Computed values

Calculations on a Zr atom (bonded to 3 N and 5 C) of intact adsorbed ZrCp(NMe2)3 on clean Cu(111) (surface concentration Γ = 0.67 nm⁻²) with PBEsol ΔSCF on r²SCAN+rVV10 geometries (remark: its lab check passed, but had no case like this; its calibration, in a metal, may not carry over; less sure for a transition metal in a compound) yield a core-level Zr 3d5/2 binding energy (from the Fermi level, calibrated to one measured line) of 180.60 eV.